Calculated properties

Task: estimate the DFT (PBEsol) result for a 2D sheet of ordered SnSe0.75Te0.25 (+0.75% biaxial strain in its plane).
Answer: strain energy 1.029 meV/atom and average in-plane stress σ_2D (+ tensile, − compressive) 0.468 N/m

Task: estimate the r2SCAN meta-GGA result for Pb4Sn2S3Se3 (#8) (-0.5% biaxial strain in the (100) plane).
Answer: strain energy 0.255 meV/atom and mean in-plane normal stress in the tension-positive convention -0.233 GPa